[r²SCAN+rVV10] rutile TiO2/SnO2 (100) superlattice, periodic 7/1 stack of cation planes, vanishing stress tensor, sp. gr. P2/m (remark: not checked against measurements; the rutile cell can't hold a distortion that may lower it): oxygen character of the valence-band-edge states = 0.98, Ti character of the CBM = 0.93, O character of the CBM = 0.05
[r²SCAN] amorphous gallium zinc oxide with an atomic Ga:Zn ratio of 1:1, Ga atom (bonded to 4 O; 2.60 Å from the defect) at interstitial H (charge +1; as a hydroxyl; nearest metals Zn at 2.3 Å, Ga at 2.3 Å, Zn at 2.4 Å, Ga at 2.6 Å and Ga at 2.6 Å) (remark: such values missed their lab check; a learned potential made the glass): NQCC C_Q for Ga-71 = -14.9 MHz, asymmetry η_Q of the quadrupole coupling tensor = 0.83
[r²SCAN] amorphous In-Ga-Zn-O (In:Ga:Zn = 3:1:1), 14 Zn atoms, defect-free, melt-quenched sample 7 (remark: such values missed their lab check; a learned potential made the glass): mean abs(C_Q) of Zn-67 over all sites = 22.4 MHz, ⟨abs(C_Q)⟩ of ⁶⁷Zn over the 11 sites with 4 Zn–O bonds each = 22.3 MHz, ⟨abs(C_Q)⟩ of ⁶⁷Zn over the 3 sites with 5 Zn–O bonds each = 22.6 MHz
[ωB97M-V/SMD//B3LYP-D4 with 12 explicit outer waters] aqueous [Zr(C5H7O2)2(OH)2], octahedral, singlet, ligand bound by 4 carbonyl O; ligand, in any protonation state: acetylacetonate: intrinsic atomic orbital charge summed over the explicit outer waters = -0.19 e